First-principles data

Compound, Symmetry, System, Method, Remark, Result
the reaction SiClI2* → SiI2* + Cl* on Si-terminated PtSi(011) (axes b < a < c), -, -, r2SCAN+rVV10//rev-vdW-DF2, not checked against measurements; a bond is so stretched that an adsorbate may be little more than its pieces, reaction energy (each species adsorbed separately) -0.18 eV
ZrO2 with the monoclinic P21/c structure and dual cation substitution by Sc (6.25%) and Ta (6.25%), -, "stress-free, one quasi-random Zr28Sc2Ta2O64 cell", r²SCAN, not checked against measurements, mean optical permittivity 4.88
a-HfO2 between two Ti3AlC(001) contacts, -, O atom (bonded to 3 Hf at 2.06 to 2.07 Å; 2.4 Å from the defect's centre; 3.9 Å into the amorphous HfO2 from the electrode's outer plane) at an O vacancy (1.8 Å into the amorphous HfO2 from the electrode's outer plane) in a stack, LAK ΔSCF on r2SCAN geometries, atoms' shifts narrowly missed their lab check; one small model of the interface; the stack's own moments are left out, core-level O 1s binding-energy shift (relative to the same atom without the defect) -0.10 eV
amorphous SiO2 surface with an OH density of 4.1 nm⁻², -, "reaction O-H* + Ir(acac)3 → O-Ir(acac)2* + Hacac (Ir(acac)3 = tris(acetylacetonato)iridium) at a full inhibitor layer of (dimethylamino)trimethylsilane (bound by SiMe3(NMe2) + H* → SiC3H9* + C2H7N; 2.8 per nm²), 1.45 nm² cell, gas at 10 Pa", transition-state theory on HSE06-D3(BJ)//r2SCAN+rVV10, "not checked against measurements; crowded by its periodic images; from a constrained structure, not a true saddle; one patch of a glass that a learned potential made; the slab has a lower form; with estimated vibrations", Arrhenius activation energy of the reaction from the adsorbed state (250 °C) 4.97 eV; log10 of the rate constant of the reaction from the adsorbed state in s⁻¹ (250 °C) -37.4
subsurface N interstitial in Ru(0001), -, "the most weakly bound atom of an adsorbed layer of 5.2 N atoms/nm² (3 per cell), with the others left on the surface, most stable site up to 2.15 Å deep", rev-vdW-DF2, this method missed its lab check on pure metals, energy relative to N on the surface 1.82 eV
Σ7 (321)[-111] symmetric tilt grain boundary in rock-salt MgO, -, -, r²SCAN, not checked against measurements, "work of separation to the crystal's plain, relaxed faces 3.03 J/m²; work of cleaving the perfect crystal on the boundary's planes 5.60 J/m²"
wurtzite ZnO, P63mc, "Mn on Zn's site, charge +2, spin 3/2, about Cs symmetry", HSE, -, net spin on all the Mn atoms 2.87 electrons; net spin on all the O atoms 0.09 electrons; net spin on all the Zn atoms 0.04 electrons
amorphous InGaZnO4 (cooled at 270 K/ps), -, "O atom (neighbours Zn at 1.96 Å (which has 4 O), Zn at 1.98 Å (4 O), In at 2.05 Å (4 O); 2.93 Å from the defect) at an O vacancy (charge +2; the missing O was bonded to 1 In and 2 Zn; nearest metals Zn at 1.9 Å, Zn at 2.3 Å, In at 2.4 Å, Zn at 3.3 Å and In at 3.3 Å)", r²SCAN, "not checked against measurements; a learned potential made the glass; without the cell's charged background, about 0.2 eV higher per unit of positive charge; with the core hole its sign may differ", initial-state O 1s binding-energy shift (relative to its element's mean in the defect-free film) 0.16 eV; initial-state O 1s binding-energy shift (relative to the same atom without the defect) 0.40 eV
substitutional N on the O site in amorphous In-Ga-O (In:Ga = 1:2), -, "at an O site originally bonded to Ga at 1.87 Å, Ga at 1.88 Å, Ga at 2.04 Å", HSE, "a learned potential made the glass; not checked against measurements, and a related check on crystals missed; the RPA puts such levels lower in energy; one site in one model", transition level below conduction band (+1/-1) 0.84 eV
Ru in place of one Si atom 2.7 Å below the Si-terminated hexagonal MoSi2(10-11) surface, -, -, r2SCAN+rVV10 on rescaled rev-vdW-DF2 geometries, the same calculation in rev-vdW-DF2 missed its lab check on pure metals, "substitution energy (Ru taken from solid Ru, Si returned to solid Si) 1.57 eV; segregation energy (from the like site 4.5 Å deep, negative if this site is favored) -0.72 eV"
bare W(110), -, "MoF6 adsorbed on a full inhibitor layer of acetylacetone (enol) (bound by Hacac → C5H7O2* + ½ H2; 2.7 per nm²), less one molecule per cell,, 1.48 nm² cell", transition-state theory on optB88-vdW//r2SCAN+rVV10, not checked against measurements; with estimated vibrations, Arrhenius activation energy of molecular desorption (400 °C) 3.31 eV; log10 of the rate constant of molecular desorption in s⁻¹ (250 °C) -15.4; log10 of the rate constant of molecular desorption in s⁻¹ (400 °C) -8.2; log10 of the rate constant of molecular desorption in s⁻¹ (550 °C) -3.7
elementary step NH2* + O* → NH* + OH* on Mo(110), -, -, harmonic transition-state theory on RPBE//rev-vdW-DF2, -, "log10 of the forward rate constant in s⁻¹ (200 °C, per site at unit coverages) 2.3; log10 of the forward rate constant in s⁻¹ (300 °C, per site at unit coverages) 4.1; log10 of the forward rate constant in s⁻¹ (400 °C, per site at unit coverages) 5.4; log10 of the backward rate constant in s⁻¹ (300 °C, per site at unit coverages) 6.3"
gaseous MoCpMe(CO)⁺, -, "doublet, cation of: carbonyl(cyclopentadienyl)(methyl)molybdenum", ωB97X-D3(BJ), -, Hirshfeld spin population on the methyl ligand 0.01; Hirshfeld spin population on the carbonyl ligand 0.02
MeCp adlayer on the Rh(111) surface, -, 1.57 nm² cell, rev-vdW-DF2, -, work function (0.6 per nm²) 4.72 eV; mean Bader charge per adsorbate (0.6 per nm²) -0.10 e; work function (1.3 per nm²) 4.22 eV; mean Bader charge per adsorbate (1.3 per nm²) -0.16 e; work function (1.9 per nm²) 3.85 eV; mean Bader charge per adsorbate (1.9 per nm²) -0.21 e
gas-phase dissociative electron attachment e⁻ + SiH(NHMe) → Si(NHMe)⁻ + H, -, -, ωB97M-V//ωB97X-D3(BJ), not checked against measurements; a ground state's spin is unsure, thermochemical threshold energy at 0 K 3.30 eV
B on the Si site at the (101) twin boundary in C54 TiSi2, -, "one solute atom per 0.80 nm², with a the shortest axis and c the longest", RPBE, not checked against measurements, Rice-Wang change in the work of separation per solute atom (negative if embrittling) (solute at its most stable site on either fracture surface) -0.64 eV
"Si(100)-(2×1), with one OH and one H on each dimer, and every OH on the same side of the row", -, "surface O atom (bonded to Si; accepting an H bond from O; 0.1 Å above the adsorbate-free surface's top heavy atom) beside reacted 1,3-dimethylimidazol-2-ylidene (turned into C5H9N2 (with H from the slab, with no bond to the surface)), coverage 0.85 per nm²", r2SCAN+rVV10, other products may be lower, bond length O-Si 1.59 Å; hydrogen-bond length from H to its acceptor (accepted from O) 1.87 Å
gas-phase ion-pair formation e⁻ + Ru(EtCp)Et → Ru(EtCp)⁺ + C2H5⁻ + e⁻, -, -, B2GP-PLYP-D3(BJ)//ωB97X-D3(BJ), not checked against measurements, thermochemical threshold energy at 0 K 8.97 eV
CH3C(ads) → CH3(ads) + C(ads) on Ni(111), -, -, rev-vdW-DF2, not checked against measurements, reaction energy (each species adsorbed separately) 1.00 eV
"In-Ga-Zn oxide (amorphous, 3:1:1 metal atomic ratio)", -, "O atom (bonded to 2 In and 2 Zn; 2.83 Å from the defect) at interstitial H (charge -1; as H on metal; nearest metals In at 1.8 Å, Ga at 1.9 Å, In at 2.8 Å, In at 3.0 Å and In at 3.2 Å)", HSE06 on r2SCAN geometries, such values missed their lab check; a learned potential made the glass; usually not the lowest form at this charge, quadrupole coupling C_Q of ¹⁷O 3.38 MHz
Ta(CH3NCH2) on Al-terminated Al3Ta(110), -, -, rev-vdW-DF2, -, Ta-N bond length within the adsorbate 2.17 Å; longest C-N bond length within the adsorbate 1.47 Å
aqueous equilibrium [Fe(H2O)6]³⁺ + P2O7⁴⁻ ⇌ [Fe(HP2O7)(OH)(H2O)3]⁻ + 2 H2O, -, "ligand, in any protonation state: pyrophosphate", PBE0-D3(BJ)/SMD//B3LYP-D4 with no outer waters, the same calculation in ωB97M-V/SMD missed its lab check; the method's mean absolute error on like measurements is 8.8 log units, log10 of the binding constant at 25 °C 52.2
O_i in a-In-Ga-Zn-O (In:Ga:Zn = 3:2:1), -, "at a site where it rests at charge 0 as a peroxide ion, with O bonded to In at 2.35 Å, In at 2.38 Å, In at 2.44 Å, and O bonded to In at 2.13 Å, In at 2.17 Å, In at 2.43 Å", HSE, "a learned potential made the glass; not checked against measurements, and a related check on crystals missed; a single hole may be bound too weakly; one site in one model", transition level below conduction band (0/-1) 1.01 eV; transition level below conduction band (-1/-2) 1.07 eV; transition level above valence band (0/-1) 1.37 eV; transition level above valence band (-1/-2) 1.31 eV
"hydroxylated α-Al2O3(0001), with 15.3 bridging OH per nm²", -, "gain peak (mostly the antisymmetric deformation of CH3 bonded to Si; the lower in wavenumber of 2 such) in the infrared difference spectrum (after less before, reacting groups only, field normal to the surface, 20 cm-1 line width) of the step O-H* + SiMe3Cl → O-SiMe3* + HCl, 1.4 nm² cell", r2SCAN+rVV10, such values missed their lab check in r2SCAN+rVV10; the product may have lower forms, harmonic wavenumber 1436 cm-1